First-principles data

crystal  space group  case  functional  result
BiTeS (001) surface  No. 12  d_slab = 22.5 Å  vdW-DF3-opt2  electron affinity (EA) 4.6 eV
Sc6NbO12  R-3  neutral H interstitial, 38-atom cell, from the pure elements  DFT (r2SCAN)  defect formation energy -2.3 eV
CrIr5  Cmmm  W substituting for Cr, 1 in 6  PBEsol+DMFT  maximum long-time d-shell magnetic moment in the paramagnetic phase 0.730 μ_B; highest instantaneous on-site magnetic moment of the d electrons 2.146 μ_B
WMoS2Te2  No. 11  I atom occupying a S lattice site (next to 3 W), sublattice concentration 1/8  rVV10  DOS within ~0.4 eV of EF 0.400 states/eV per atom